Calculated properties

Calculations on La4PtN2 (Cmcm) with r2SCAN yield a lanthanum 5d occupation number per atom of 1.8, an occupied La 5d band center relative to the Fermi level of -2.27 eV, a lanthanum 4f occupation number per atom of 0.2, an occupied La 4f band center relative to the Fermi level of -2.25 eV, a platinum 5d occupation number per atom of 8.9 and an occupied Pt 5d band center relative to the Fermi level of -3.55 eV.
Calculations on monoclinic Ga3Ti4Zr2C3 (C2/c, No. 15) with r2SCAN yield a zirconium 4d occupation number per atom of 2.9, an occupied Zr 4d band center relative to the Fermi level of -2.65 eV, a titanium 3d occupation number per atom of 2.8, an occupied Ti 3d band center relative to the Fermi level of -2.40 eV, a gallium 4s occupation number per atom of 1.1 and an occupied Ga 4s band center relative to the Fermi level of -6.53 eV.
Calculations on Yb2CuGe4O12 (P-1) with r2SCAN+U yield an ytterbium 5d occupation number per atom of 1.1, a centre of gravity of the occupied Yb 5d states with respect to the top of the valence band of -3.00 eV, an ytterbium 4f occupation number per atom of 13, a centre of gravity of the occupied Yb 4f states with respect to the top of the valence band of -1.27 eV, a copper 3d occupation number per atom of 9.2 and a centre of gravity of the occupied Cu 3d states with respect to the top of the valence band of -3.15 eV.
Calculations on C23H18Ag2N12 (P1) with r2SCAN+rVV10 yield a silver 4d occupation number per atom of 9.8, a centre of gravity of the occupied Ag 4d states with respect to the top of the valence band of -1.74 eV, a carbon 2p occupation number per atom of 2.6, a centre of gravity of the occupied C 2p states with respect to the top of the valence band of -5.50 eV, a nitrogen 2p occupation number per atom of 3.5 and a centre of gravity of the occupied N 2p states with respect to the top of the valence band of -4.17 eV.
Calculations on tetragonal AlCuGeS4 (I-4, No. 82) with r2SCAN yield a sulfur 3p occupation number per atom of 4.7 and a centre of gravity of the occupied S 3p states with respect to the top of the valence band of -3.25 eV.
Calculations on orthorhombic Fe4Ac2Ba2O11 (Cmmm, No. 65) with r2SCAN+U yield a barium 5p occupation number per atom of 5.9, a centre of gravity of the occupied Ba 5p states with respect to the top of the valence band of -11.09 eV, an iron 3d occupation number per atom of 5.7, a centre of gravity of the occupied Fe 3d states with respect to the top of the valence band of -5.42 eV, an actinium 6d occupation number per atom of 1.1 and a centre of gravity of the occupied Ac 6d states with respect to the top of the valence band of -2.79 eV.
With r2SCAN, we obtain for NaCd2AlO4 (I-42m) a cadmium 4d occupation number per atom of 9.9, a centre of gravity of the occupied Cd 4d states with respect to the top of the valence band of -6.32 eV, an aluminum 3p occupation number per atom of 0.8, a centre of gravity of the occupied Al 3p states with respect to the top of the valence band of -2.86 eV, an oxygen 2p occupation number per atom of 5.3 and a centre of gravity of the occupied O 2p states with respect to the top of the valence band of -1.83 eV.
With r2SCAN, we obtain for monoclinic SnPd3Sb (Cm, No. 8) an antimony 5s occupation number per atom of 1.6, an occupied Sb 5s band center relative to the Fermi level of -9.82 eV, an antimony 5p occupation number per atom of 3.3 and an occupied Sb 5p band center relative to the Fermi level of -3.62 eV.
Calculations on cubic SnRhRuFe (F-43m, No. 216) with r2SCAN yield a tin 5s occupation number per atom of 1.3, an occupied Sn 5s band center relative to the Fermi level of -9.20 eV, a tin 5p occupation number per atom of 2.8 and an occupied Sn 5p band center relative to the Fermi level of -4.76 eV.
Calculations on rhombohedral CaBaAsI (R3m, No. 160) with r2SCAN+rVV10 yield a barium 5p occupation number per atom of 6.0, a centre of gravity of the occupied Ba 5p states with respect to the top of the valence band of -12.80 eV, an arsenic 4s occupation number per atom of 1.8, a centre of gravity of the occupied As 4s states with respect to the top of the valence band of -8.52 eV, an arsenic 4p occupation number per atom of 5.0 and a centre of gravity of the occupied As 4p states with respect to the top of the valence band of -0.49 eV.
With r2SCAN+U+rVV10, we obtain for tetragonal VCs4Cl6 (P4/mnc, No. 128) a cesium 5p occupation number per atom of 6.0, a centre of gravity of the occupied Cs 5p states with respect to the top of the valence band of -8.22 eV, a vanadium 3d occupation number per atom of 3.6, a centre of gravity of the occupied V 3d states with respect to the top of the valence band of -0.77 eV, a chlorine 3p occupation number per atom of 5.7 and a centre of gravity of the occupied Cl 3p states with respect to the top of the valence band of -2.99 eV.
With r2SCAN, we obtain for orthorhombic SnGa5Rh6 (Cmmm, No. 65) a rhodium 4d occupation number per atom of 8.4, an occupied Rh 4d band center relative to the Fermi level of -2.98 eV, a gallium 4s occupation number per atom of 1.0, an occupied Ga 4s band center relative to the Fermi level of -7.99 eV, a gallium 4p occupation number per atom of 2.0 and an occupied Ga 4p band center relative to the Fermi level of -4.71 eV.
With r2SCAN, we obtain for Ba2SrTi3O9 (Cmm2) a barium 5p occupation number per atom of 5.9, a centre of gravity of the occupied Ba 5p states with respect to the top of the valence band of -10.19 eV, a titanium 3d occupation number per atom of 2.0, a centre of gravity of the occupied Ti 3d states with respect to the top of the valence band of -3.15 eV, an oxygen 2p occupation number per atom of 5.1 and a centre of gravity of the occupied O 2p states with respect to the top of the valence band of -2.20 eV.
Calculations on triclinic C14H12Br2CdN4S2 (P-1, No. 2) with r2SCAN+rVV10 yield a cadmium 4d occupation number per atom of 10, a centre of gravity of the occupied Cd 4d states with respect to the top of the valence band of -7.32 eV, a carbon 2p occupation number per atom of 2.6, a centre of gravity of the occupied C 2p states with respect to the top of the valence band of -5.15 eV, a nitrogen 2p occupation number per atom of 3.4 and a centre of gravity of the occupied N 2p states with respect to the top of the valence band of -4.70 eV.
With r2SCAN+rVV10, we obtain for orthorhombic InSrNaBr4 (Imma, No. 74) an indium 5s occupation number per atom of 1.9, a centre of gravity of the occupied In 5s states with respect to the top of the valence band of -2.41 eV, an indium 5p occupation number per atom of 0.9, a bromine 4p occupation number per atom of 5.6 and a centre of gravity of the occupied Br 4p states with respect to the top of the valence band of -2.44 eV.
With r2SCAN, we obtain for tetragonal NbTiSb (I4/mmm, No. 139) a titanium 3d occupation number per atom of 3.0, an occupied Ti 3d band center relative to the Fermi level of -1.65 eV, a niobium 4d occupation number per atom of 4.4, an occupied Nb 4d band center relative to the Fermi level of -2.21 eV, an antimony 5s occupation number per atom of 1.5 and an occupied Sb 5s band center relative to the Fermi level of -10.47 eV.
Calculations on kappa-phase Mo4Hf9As with r2SCAN yield a hafnium 5d occupation number per atom of 3.0, an occupied Hf 5d band center relative to the Fermi level of -1.85 eV, a molybdenum 4d occupation number per atom of 5.3, an occupied Mo 4d band center relative to the Fermi level of -2.18 eV, an arsenic 4s occupation number per atom of 1.5 and an occupied As 4s band center relative to the Fermi level of -12.44 eV.
With r2SCAN, we obtain for orthorhombic NiYLa2 (Cmcm, No. 63) a lanthanum 5d occupation number per atom of 2.5, an occupied La 5d band center relative to the Fermi level of -1.44 eV, a lanthanum 4f occupation number per atom of 0.2, an occupied La 4f band center relative to the Fermi level of -1.22 eV, an yttrium 4d occupation number per atom of 1.8 and an occupied Y 4d band center relative to the Fermi level of -1.06 eV.
With r2SCAN, we obtain for SrMg9Ag3 (C2/m) a silver 4d occupation number per atom of 9.9 and an occupied Ag 4d band center relative to the Fermi level of -5.22 eV.
Calculations on monoclinic La8CN3 (C2/m, No. 12) with r2SCAN+rVV10 yield a lanthanum 5d occupation number per atom of 1.9, an occupied La 5d band center relative to the Fermi level of -1.82 eV, a lanthanum 4f occupation number per atom of 0.2, an occupied La 4f band center relative to the Fermi level of -1.98 eV, a carbon 2p occupation number per atom of 2.9 and an occupied C 2p band center relative to the Fermi level of -2.13 eV.
With r2SCAN, we obtain for MnFe2Rh (I-4m2) a manganese 3d occupation number per atom of 5.5, an occupied Mn 3d band center relative to the Fermi level of -3.37 eV, an iron 3d occupation number per atom of 6.7, an occupied Fe 3d band center relative to the Fermi level of -2.96 eV, a rhodium 4d occupation number per atom of 8.4 and an occupied Rh 4d band center relative to the Fermi level of -3.11 eV.
With r2SCAN, we obtain for MoP2 (C2/m) a molybdenum 4d occupation number per atom of 5.5, an occupied Mo 4d band center relative to the Fermi level of -3.51 eV, a phosphorus 3p occupation number per atom of 3.3 and an occupied P 3p band center relative to the Fermi level of -4.65 eV.
With r2SCAN, we obtain for rhombohedral Pt4PdS8 (R-3m, No. 166) a palladium 4d occupation number per atom of 9.1, an occupied Pd 4d band center relative to the Fermi level of -2.28 eV, a platinum 5d occupation number per atom of 8.3, an occupied Pt 5d band center relative to the Fermi level of -4.66 eV, a sulfur 3p occupation number per atom of 4.4 and an occupied S 3p band center relative to the Fermi level of -4.44 eV.
With r2SCAN+rVV10, we obtain for orthorhombic SbCl3F6 (Cmce, No. 64) an antimony 5s occupation number per atom of 0.6, a centre of gravity of the occupied Sb 5s states with respect to the top of the valence band of -8.10 eV, an antimony 5p occupation number per atom of 0.8, a centre of gravity of the occupied Sb 5p states with respect to the top of the valence band of -4.85 eV, a chlorine 3p occupation number per atom of 4.5 and a centre of gravity of the occupied Cl 3p states with respect to the top of the valence band of -3.11 eV.
Calculations on MnNi14As (P4/mmm) with r2SCAN yield an arsenic 4p occupation number per atom of 3.8 and an occupied As 4p band center relative to the Fermi level of -5.82 eV.
Calculations on La2MgPd3Ge4 (P-4m2) with r2SCAN yield a lanthanum 5d occupation number per atom of 2.1, an occupied La 5d band center relative to the Fermi level of -2.40 eV, a lanthanum 4f occupation number per atom of 0.2, an occupied La 4f band center relative to the Fermi level of -1.67 eV, a palladium 4d occupation number per atom of 9.2 and an occupied Pd 4d band center relative to the Fermi level of -3.54 eV.
Calculations on monoclinic Pt3Ca3Ge (C2/m, No. 12) with r2SCAN yield a platinum 5d occupation number per atom of 9.3, an occupied Pt 5d band center relative to the Fermi level of -3.13 eV, a germanium 4s occupation number per atom of 1.6, an occupied Ge 4s band center relative to the Fermi level of -8.97 eV, a germanium 4p occupation number per atom of 3.1 and an occupied Ge 4p band center relative to the Fermi level of -3.74 eV.
Calculations on orthorhombic Pd5Rh (Cmmm, No. 65) with r2SCAN yield a rhodium 4d occupation number per atom of 8.1, an occupied Rh 4d band center relative to the Fermi level of -2.51 eV, a palladium 4d occupation number per atom of 9.2 and an occupied Pd 4d band center relative to the Fermi level of -2.76 eV.
With r2SCAN, we obtain for rhombohedral AmYN2 (R-3m, No. 166) a nitrogen 2p occupation number per atom of 4.0 and an occupied N 2p band center relative to the Fermi level of -2.78 eV.
Calculations on MgNbFe4 (F-43m) with r2SCAN yield a niobium 4d occupation number per atom of 4.5, an occupied Nb 4d band center relative to the Fermi level of -2.44 eV, an iron 3d occupation number per atom of 6.8 and an occupied Fe 3d band center relative to the Fermi level of -2.38 eV.
With r2SCAN+rVV10, we obtain for cubic RbFr2SbBr6 (Fm-3m, No. 225) a rubidium 4p occupation number per atom of 6.0, a centre of gravity of the occupied Rb 4p states with respect to the top of the valence band of -9.85 eV, an antimony 5s occupation number per atom of 2.0, a centre of gravity of the occupied Sb 5s states with respect to the top of the valence band of -7.32 eV, an antimony 5p occupation number per atom of 2.1 and a bromine 4p occupation number per atom of 5.6.
With r2SCAN, we obtain for hexagonal SnInCa (P63/mmc, No. 194) an indium 5s occupation number per atom of 1.2, an occupied In 5s band center relative to the Fermi level of -6.56 eV, an indium 5p occupation number per atom of 2.4, an occupied In 5p band center relative to the Fermi level of -3.51 eV, a tin 5s occupation number per atom of 1.4 and an occupied Sn 5s band center relative to the Fermi level of -7.84 eV.